First-principles data

formula, symmetry, method, shear modulus [GPa], Young's modulus [GPa]
NiMgNd2O6, P2_1/c, r²SCAN+U, 90, 228